Simulation summary

[HSE06 on r2SCAN geometries] amorphous In-Zn oxide (In:Zn = 1:2), O atom (of those within 4 Å) whose 1s level changes most at an O vacancy (charge 0) (remark: such values missed their lab check; a learned potential made the glass; some sites may ionize in a larger cell; some sites aren't minima in HSE06; some sites include a lasting rearrangement of the glass): average absolute ¹⁷O quadrupole coupling constant C_Q for 26 sites = 3.03 MHz, lowest absolute value of C_Q(¹⁷O) across 26 sites = 1.40 MHz, maximum magnitude of the ¹⁷O quadrupolar coupling constant C_Q over 26 sites = 5.87 MHz, ¹⁷O NQCC (C_Q) magnitude scatter (1σ, N = 26 sites) = 1.30 MHz, unsigned ¹⁷O QCC (C_Q), avg. of the 8 O(2 In, 2 Zn) sites = 2.74 MHz, unsigned ¹⁷O QCC (C_Q), avg. of the 3 O(1 In, 2 Zn) sites = 4.59 MHz
[ωB97M-V//ωB97X-D3(BJ)] the reactant complex of the gas-phase abstraction Co(acac)2 + O → Co(CH3C(O)CHC(CH2)O)(acac) + OH, sextet; acac: acetylacetonate (remark: not checked against measurements): H(298 K) − ΣH(free reactants, 298 K) = -85.4 kJ mol⁻¹